Crystal  Space group  System  Functional  Remark  Isotropic ⁹¹Zr hyperfine coupling a [MHz]
monoclinic ZrO2  P21/c  C on O's site next to Mg on Zr's site, charge 0, spin 1, on the O site with 3 Zr at a mean 2.09 Å, about C1 symmetry, nucleus: Zr with 6 O at 2.04 to 2.32 Å and 1 C at 2.52 Å, 2.52 Å from the atom with the most spin  DD-PBE0 on HSE06 geometries  the isotropic part is numerically unsure by about 3 MHz; the isotropic part lacks core polarization  -30.0